Calculated properties

Calculations on Ta on Al's site in AlSb (F-43m) with r²SCAN+rVV10 (remark: the spin is unsure) yield a Ta local moment for q = 0 (PAW sphere) of 1.24 Bohr magnetons, a Ta local moment for q = -1 (PAW sphere) of 1.51 Bohr magnetons and a Ta local moment for q = -2 (PAW sphere) of 1.02 Bohr magnetons. Calculations on chromium replacing silicon (CrSi) in beta-trisilicon tetranitride (charge -2, spin 2, about Cs symmetry, nucleus: Si with 4 N at 1.64 to 1.76 Å, 3.08 Å from the atom with the most spin, mean of 2 alike) with HSE yield a Voronoi atomic spin population ρ of 0.019 electrons, a s-orbital spin population in the atom's PAW sphere of 0.003 electrons, a PAW-sphere p spin population of the atom of 0.005 electrons and a d-orbital spin population in the atom's PAW sphere of 0.005 electrons.